When La2IrO5 (I4/m) is calculated with vdW-DF2, the density of states within about 0.4 eV of the Fermi energy is 0.613 states/eV per atom.
We ran DFT-HSE06 on tetragonal V$_{3}$Se (I$\bar{4}$2m, no. 121) (+1.5% uniaxial strain along [001]) and found that its density of states within about 0.4 eV of the Fermi energy is 0.541 states/eV per atom.
We ran DFT-HSE06 on monoclinic NbPtAg$_{3}$Pd (Pm, no. 6) (Amm2 order) and found that its density of states within about 0.4 eV of the Fermi energy is 0.445 states/eV per atom.
We ran DFT-r2SCAN on orthorhombic Fe$_{8}$Au (Immm, no. 71) (spins ferromagnetic) and found that its density of states within about 0.4 eV of the Fermi energy is 0.553 states/eV per atom, its DOS spin polarization near E$_{F}$ is -54.52 % and its highest spin magnetic moment among all atomic sites is 2.952 μB.